Calculated properties

crystal & space group & case & theory & result & observed \\
\hline
In$_2$AgSbTe$_2$ & I$\bar{4}$m2 & temperature: 300 & HSE06 & lattice thermal conductivity along the most conductive direction at 300 K from the Boltzmann transport equation with HSE06 3.58 W m-1 K-1; mean phonon thermal conductivity κ$_{ph}$ at 300 K for isotopically pure material (Boltzmann transport, HSE06) 3.12 W m-1 K-1; 4ph share of the total scattering rate of heat-carrying phonons at 300 K (HSE06 phonon BTE) 23.9 %; mean free path above which phonons carry half of the heat at 300 K (Boltzmann transport, HSE06) 83.7 nm; BTE-calculated a-axis lattice thermal conductivity κ$_L$ at T = 300 K at the HSE06 level 3.58 W m-1 K-1; b-axis lattice thermal conductivity at 300 K (HSE06, phonon BTE) 3.58 W m-1 K-1 & - \\
wurtzite CdS & - & - & strained cells' stresses (r2SCAN) & longitudinal (P-wave) modulus fed into AMSET 83 GPa & - \\
ZrGeTe$_3$ & Pnma & - & r2SCAN+rVV10 & κ$_{lat}$ of a polycrystal with 50 nm grains normalised to the single-crystal value (vdW-corrected r2SCAN, T = 300 K) 69.7 % & - \\
InPt$_4$La & F$\bar{4}$3m & - & Meep, on r2SCAN & contrast for dense lines and spaces on the mask 94.2 %; reticle-induced offset in best focus between two pitches 7.5 nm & - \\
Ca2Au3In5 & Cmc21 & - & Meep, on r2SCAN+rVV10 & contrast for dense lines and spaces on the mask 94.3 %; reticle-induced offset in best focus between two pitches 16.0 nm & - \\
layered NbLiO$_2$ & - & - & HSE06 with spin-orbit coupling & E$_{inv}$ (HSE06, negative for inverted bands) 2.34 eV; energy gap E$_g$ from HSE06 with spin-orbit interaction 2.34 eV; topological gap (HSE06) 0.00 eV & - \\
Sc$_3$SeS$_2$ (010) surface & Immm & - & GGA-PBEsol & surface formation energy 0.52 J m-2 & - \\
Th2Tl & I4/mcm & (101) surface & r²SCAN & WF 3.25 eV & - \\
Sc$_2$SeS$_2$ & Immm & - & r²SCAN & formation energy -2.11 eV atom⁻¹ & - \\
CrTiSbO6 & P-421m & - & r2SCAN+U & atomic volume 10.8 Å³ per atom & - \\
Sr$_3$Ge$_2$B$_6$O$_{16}$ & P$\bar{1}$ & - & HSE06 & theoretical VBM–CBM gap 6.61 eV & - \\
InSc$_2$N & P6$_3$/mmc & - & rev-vdW-DF2 & crystallographic density D$_x$ 5.34 g/cc; formation energy with respect to competing phases 29 meV/atom; DOS at the Fermi level 0.59 per eV per atom & - \\
InPt$_2$Se$_3$ & P$\bar{3}$m1 & - & r²SCAN & bulk modulus B$_0$ 52 GPa & - \\
β-TeO$_3$ & - & temperature: 300 & r2SCAN+rVV10 & phonon thermal conductivity along the c axis at 300 K from r2SCAN Boltzmann transport calculations 84.42 W m-1 K-1 & - \\
Ta9O21(PO4) & I-4 & - & HSE06 & theoretical VBM–CBM gap 4.35 eV & - \\
beta-SrCN$_2$ & R$\bar{3}$m & - & G0W0 with spin-orbit coupling & theoretical VBM–CBM gap 5.49 eV & - \\
NbS$_2$Cl$_2$ & C2/m & - & r2SCAN+rVV10 & crystallographic density D$_x$ 3.50 g/cc; formation energy with respect to competing phases -52 meV/atom; cohesive energy of the solid 4.39 eV atom⁻¹ & density 3.45 g/cm³ (monoclinic, X-ray density) \\
InCdAgPo$_3$ & Cm & temperature: 300 & Boltzmann equation in PET-MAD, on a structure that the potential relaxed and DFT didn't & mean relative phonon linewidth at 300 K (BTE, machine-learning potential) 2.90 %; MLIP-BTE fraction of phonon thermal conductivity arising from intermode tunneling at 300 K 2.00 %; four-phonon scattering fraction for heat-carrying phonons at 300 K (BTE, MLIP) 31.0 %; phonon MFP at 50% of cumulative κ$_L$ at 300 K from the Boltzmann transport equation with an MLIP 61.1 nm & - \\
NiTcSb2O6 & C2/c & - & r2SCAN+U & bulk modulus B$_0$ 89 GPa & - \\
orthorhombic InLaO$_3$ & - & - & r²SCAN & shear modulus 63 GPa; Young's modulus 167 GPa & - \\
langasite-type TaGa$_3$Sr$_3$Si$_2$O$_{14}$ & - & - & r2SCAN with the gap of HSE06, with independent particles & k$_{film}$(193 nm) 0.21; n$_{film}$(193 nm) 2.24 & - \\
Li$_3$KTe$_2$ & C2/m & - & r²SCAN & bulk modulus B$_0$ 17 GPa & - \\
Cr$_5$B$_6$ & Cmmm & - & r²SCAN & formation energy -0.39 eV atom⁻¹ & - \\
MgTeO$_4$ & P2$_1$/c & element: O & harmonic phonons in HSE06 (as a correction to r2SCAN's) & lowest zone-center optical phonon frequency (HSE06, imaginary shown as negative) 127 cm⁻¹; HSE06 hybrid-functional frequency of the top Gamma-point mode excluding the LO shift 814 cm⁻¹; HSE06-calculated lowest vibrational frequency among modes that double the unit cell (negative for an unstable mode) 85 cm⁻¹; wavenumber of the largest imaginary mode at the HSE06 level (written as negative, 0 if absent) 0 cm⁻¹; maximum phonon frequency (HSE06) 851 cm⁻¹; first moment of the normalized HSE06 phonon DOS 421 cm⁻¹ & - \\